Simulation summary

Formula	Symmetry	Method	Remark	Result
Ga2Al2As2O9	Pbam	DFT (r2SCAN)	-	elastic tensor component C44 85.8 GPa; elastic tensor component C55 71.8 GPa; elastic tensor component C66 85.5 GPa
BaAlTaO5	C2/c	DFT (r2SCAN)	elastically unstable	elastic tensor component C46 24.3 GPa
TaVMo2B4	Amm2	DFT (r2SCAN)	-	elastic tensor component C44 232 GPa; elastic tensor component C55 206 GPa; elastic tensor component C66 260 GPa
FeRh3	I4/mmm	DFT (r2SCAN)	-	elastic tensor component C11 340 GPa; elastic tensor component C12 208 GPa; elastic tensor component C13 184 GPa; elastic tensor component C33 347 GPa; elastic tensor component C44 158 GPa; elastic tensor component C66 173 GPa